4H-SiC(000-1), with one H on each top C atom, after adsorbing 12.2 H per nm², 0.98 nm² cell by r²SCAN+rVV10 (remark: a rebuilt layer, which a real surface needn't reach; on the hexagonally stacked one of this polytype's two terraces; this method missed its lab check on level shifts) => shift of the vacuum level from the unmodified surface, relative to the potential deep in the slab 0.71 eV